With LDA, we obtain for C6H8N3S5Re (space group P-1, triclinic) an average volume per atom of 12 Å3/atom.